Calculated properties

Zn16Cd8Mg8GeTe31 (Cm) by HSEsol -> magnetic moment per atom 0.00 Bohr magnetons per atom
SF6 (P-3m1) by r²SCAN+rVV10 -> magnetic moment per atom 0.00 Bohr magnetons per atom
AlGaRu (I4mm) by DFT-r2SCAN -> magnetic moment per atom 0.00 Bohr magnetons per atom
lithium zirconium nitride (P-3m1) by r²SCAN+D4 -> magnetic moment per atom 0.00 Bohr magnetons per atom
Ta4TiLa4Tl6O21 (P4/m) by DFT-r2SCAN -> magnetic moment per atom 0.00 Bohr magnetons per atom
Mn3Co2Li3O8 (Fmm2) by r²SCAN+U -> magnetic moment per atom 0.50 Bohr magnetons per atom
Ti7N8 (Fm-3m) by DFT-r2SCAN -> magnetic moment per atom 0.00 Bohr magnetons per atom
CdHgSi2As4 (I-4) by DFT-r2SCAN -> magnetic moment per atom 0.00 Bohr magnetons per atom
Li4Ca4Sb3As (Pm) by r²SCAN+rVV10 -> magnetic moment per atom 0.00 Bohr magnetons per atom
Pt3CuO4 (Pmmm) by DFT-r2SCAN (remark: the magnetic order is undecided) -> magnetic moment per atom 0.00 Bohr magnetons per atom
CaCs2H4 (I4/mmm) by r²SCAN+rVV10 -> magnetic moment per atom 0.00 Bohr magnetons per atom
Cd5S5HBr (Pmn2_1) by HSE06+D3 -> magnetic moment per atom 0.00 Bohr magnetons per atom
ZnSnF6 (R-3) by r²SCAN+rVV10 -> magnetic moment per atom 0.00 Bohr magnetons per atom
ε-NbN (P63/mmc) by DFT-r2SCAN -> magnetic moment per atom 0.00 Bohr magnetons per atom
Cu6C5N (P3m1) by r²SCAN+rVV10 -> magnetic moment per atom 0.01 Bohr magnetons per atom
Ni11V8O32 (P-1) by r²SCAN+U (remark: the magnetic order is undecided) -> magnetic moment per atom 0.39 Bohr magnetons per atom
AlAu2Ir2Mn2 (I4/mmm) by DFT-r2SCAN -> magnetic moment per atom 0.00 Bohr magnetons per atom
Bi8In3RuTa3WO28 (P1) by DFT-HSE06 -> magnetic moment per atom 0.00 Bohr magnetons per atom
In4SnBi2Te (P4mm) by r²SCAN+rVV10 -> magnetic moment per atom 0.00 Bohr magnetons per atom
Cs9AsTe3 (P2/m) by r²SCAN+rVV10 -> magnetic moment per atom 0.00 Bohr magnetons per atom
Pb2Zr9C8 (P-3m1) by DFT-r2SCAN -> magnetic moment per atom 0.00 Bohr magnetons per atom
Ti3AlNdPb3O12 (Cm) by DFT-r2SCAN (remark: 4f moments left out) -> magnetic moment per atom 0.00 Bohr magnetons per atom
manganese gallium nitride (Cmcm) by DFT-r2SCAN -> magnetic moment per atom 0.58 Bohr magnetons per atom
Al3Cu2Sr (P6/mmm) by DFT-r2SCAN -> magnetic moment per atom 0.00 Bohr magnetons per atom